transition-state theory on r2SCAN+rVV10 (no better than guessing on published processes) gives the initial uptake of bis(2,4-dimethylpentadienyl)ruthenium after the inhibitor (dimethylamino)trimethylsilane (100 Pa; a full layer wherever it stays) on clean Ru(0001) surface versus an a-SiO₂ surface with 4.1 OH groups per nm² (10 Pa precursor partial pressure) (remark: this method missed its lab check on sticking probabilities; first steps on ideal surfaces, not a film's selectivity; one patch of a glass that a learned potential made; the slab has a lower form; this approach missed its lab check on selectivity; uptake on Ru(0001) may be too high; uptake on SiO2 is rough) a lg of the substrate-to-substrate uptake rate ratio, Ru(0001) divided by SiO₂, T = 150 °C of 27.9 and a lg of the substrate-to-substrate uptake rate ratio, Ru(0001) divided by SiO₂, T = 250 °C of 22.3.